gallium hafnium niobium oxide GaHfNbO6 (I-4), gap: HSE06, wavelength: 193, period: 100, width: 30, height: 150 by r2SCAN with the gap of HSE06, with independent particles -> n_film(193 nm) 2.11, imaginary part of the film's refractive index at 193 nm 1.13
rubidium lanthanum indium iodide RbLaIn4I8 (I-4) by a fit to the RPA's screening (on r2SCAN's bands) -> screening parameter 1.13 Å⁻¹
Cu-Ag-Au compound Cu6AgAu6 (I4/mmm) by r²SCAN -> net magnetic moment μ 0.00 Bohr magnetons per atom
barium zinc oxide Ba2Zn5O7 (Cmc21) by r²SCAN -> V/N 13.7 Å3/atom
Hf3YKCN4 (R3m) by r²SCAN -> net magnetic moment μ 0.00 Bohr magnetons per atom
Cu3Ta7O19 (P21/m) by r2SCAN+U -> bulk elastic modulus 190 GPa
MoK2O2F4 (Cm) by r2SCAN+rVV10 -> mass per unit volume 3.59 g/cm3, energy relative to the most stable decomposition products -64 meV per atom, cohesive energy 4.72 eV atom⁻¹; vs observed: MoK2O2F4 (tetragonal): density = 2.78 g/cm³ (from lattice constants, electron diffraction)
titanium ruthenium oxide TiRu2O6 (P42/mnm), (110) facet by r²SCAN -> surface energy γ 1.08 J m⁻²
cesium lithium copper selenide Cs2LiCu5Se6 (P42/nnm) by r²SCAN -> resistivity × mean free path (ρλ) 33.5 10⁻¹⁶ Ω m², ρλ figure of merit along the optimum axis 32.9 10⁻¹⁶ Ω m², highest ρλ among the transport axes 34.8 10⁻¹⁶ Ω m², majority-minus-minority spin polarisation of the current 0.00 %
ZnBa2S2F2 (P-4m2) by HSE06 -> V/N 21.8 Å3/atom
titanium silver gold carbide Ti3Ag5Au2C2 (P-3m1) by r²SCAN -> mass per unit volume 9.99 g/cm3, energy relative to the most stable decomposition products 10 meV per atom, cohesive energy 4.64 eV atom⁻¹, density of states at the Fermi energy 0.30 per eV per atom
sodium copper oxide Na4Cu6O5 (P31c) by r2SCAN+U -> E_form -1.00 eV atom⁻¹